DFT results

RPBE gives a single F adatom on Mo(110) (remark: the same calculation in r2SCAN+rVV10 missed its lab check on barriers) a hopping diffusion barrier in the easiest direction of 0.006 eV and a hopping diffusion barrier in the second easiest direction of 0.276 eV.

GGA-PBEsol predicts that a single Ru adatom on one layer of pseudomorphic Ni on Cu(111) (remark: not checked against measurements; the added element's arrangement is assumed) has a hopping diffusion barrier in the easiest direction of 0.109 eV.

GGA-PBEsol predicts that an isolated Al adatom on 2 ML of pseudomorphic Al on Ru(0001) (remark: not checked against measurements; the adatom is metastable, as it's lower once it enters or rearranges the surface; the added element's arrangement is assumed) has a hopping diffusion barrier in the easiest direction of 0.077 eV.

GGA-PBEsol gives a single Ru adatom on one layer of pseudomorphic Ta on W(110) (remark: not checked against measurements; the added element's arrangement is assumed) a hopping diffusion barrier in the easiest direction of 0.742 eV.